formula	symmetry	system	method	remark	result
Pt_Ti in a-Ti₄₂Si₈N₅₀	-	average over sites	r²SCAN	a learned potential made the glass	Bader charge of Pt -0.39 e; Bader volume of Pt 21.0 Å³; magnetic moment of Pt 0 μB; distance from Pt to its nearest atom 2.08 Å
elemental silver (Ag)	Fm-3m	Pt_Ag at the (111) CTB	r2SCAN (VASP)	-	Bader charge of Pt (on the site nearest the fault plane) -0.5 e; shortest Pt-Ag distance (on the site nearest the fault plane) 2.884 Å; displacement of Pt off its site (on the site nearest the fault plane) 0.00 Å; Bader charge of Pt (far from the fault) -0.5 e; shortest Pt-Ag distance (far from the fault) 2.884 Å; displacement of Pt off its site (far from the fault) 0.00 Å
ZrB2	P6/mmm	Pt migration by the interstitial mechanism	r²SCAN	-	Bader charge of Pt (at the transition state) -1.54 e; magnetic moment of Pt (at the transition state) 0 μB; relaxation volume (at the transition state) 32.0 Å³; shortest Pt-B distance (at the transition state) 1.84 Å; shortest Pt-Zr distance (at the transition state) 2.32 Å